Computed values

We ran r²SCAN on In2Al2AsSb3 in R3m (on the lattice of In2Al2PSb3) and found that its calculated energy gap is 0.00 eV.

When AuMgCu2 in P4/mmm is calculated with vdW-DF-cx, the volume per atom is 14.3 A^3/atom.

When NaInSnF6 in P312 is calculated with mTASK, the calculated minimum direct band gap is 5.824 eV.

When Ti2In2N in R-3m is calculated with AM05, the average DOS within approximately ±0.2 eV of the Fermi level is 0.540 states/eV per atom.

We ran r²SCAN on MgZnSSe in P-4m2 and found that its ΔHf is -1.22 eV per atom.

When CdZn3STe3 in R3m is calculated with GGA-PBEsol, the ΘD (elastic) is 221.7 K.

We ran PET-MAD-S 1.6 (machine-learned potential) on LuMoO4F in P-1 (remark: without LO-TO splitting) and found that its highest-frequency Γ mode without LO–TO splitting is 942 1/cm.

We ran r²SCAN+SOC on CaMg2Zn3 in P4/mmm and found that its calculated energy gap is 0.00 eV.

When TiMo3 in P4/mmm is calculated with HSE (remark: doubtful: it includes the strain energy of another functional's geometry), the ΔHf is -0.07 eV per atom.

We ran HSE12s+SOC on NiTe in R-3m (-1% uniaxial strain along [1-100]) and found that its average DOS within approximately ±0.2 eV of the Fermi level is 0.528 states/eV per atom and its mean Fermi speed is 6.410 10⁵ m/s.

When TaSi in Cmcm is calculated with MACE-MPA-0 (machine-learned potential), the ΔHf is -0.44 eV per atom.

We ran r²SCAN on rock-salt ScN in Fm-3m (+3% biaxial strain in the (110) plane) and found that its min. optical phonon freq. at Γ (imag. as negative) is 206.7 1/cm.

We ran optB88-vdW on Cd2Pb2BiAs3 in C2 (remark: doubtful: it includes the strain energy of another functional's geometry) and found that its ΔHf is 0.09 eV per atom.

When Be2Mg2SeTe3 in R3m is calculated with GGA-PBEsol (remark: without LO-TO splitting), the highest-frequency Γ mode without LO–TO splitting is 516 1/cm.

When Ir7Rh in Fm-3m is calculated with GGA-PBEsol, the calculated energy gap is 0.00 eV.

We ran rVV10 on Zr4S5Se3 in Pm and found that its calculated minimum direct band gap is 0.619 eV.

When YAgSe2 in C2/m (+0.5% biaxial strain in the (010) plane) is calculated with GGA-PBEsol (remark: without LO-TO splitting), the highest-frequency Γ mode without LO–TO splitting is 200 1/cm.

When Zr3S5Te in P3m1 (+3% uniaxial strain along [11-20], other dimensions held) is calculated with MN12-SX, the calculated energy gap is 0.00 eV.

We ran MACE-MPA-0 (machine-learned potential) on PtNiSi2 in Pmc21 and found that its ΔHf is -0.58 eV per atom.

When InGaTe2S in Cm is calculated with DD-RSH-CAM, the calculated energy gap is 1.01 eV.

We ran PET-OMat-S+D3(BJ) (machine-learned potential) on In2Al2N3P in Cm (+1.5% uniaxial strain along [001], other dimensions held) and found that its min. optical phonon freq. at Γ (imag. as negative) is 85.17 1/cm.

We ran r²SCAN on PbTi4O9 in C2 (remark: without LO-TO splitting) and found that its highest-frequency Γ mode without LO–TO splitting is 863 1/cm.

When Sn4Ge3Si3 in R3m is calculated with PET-OMAD-S (machine-learned potential), the volume per atom is 26.3 A^3/atom.

We ran HSE06+D3(BJ) on Ag3PO4 in P-3m1 and found that its calculated minimum direct band gap is 2.143 eV.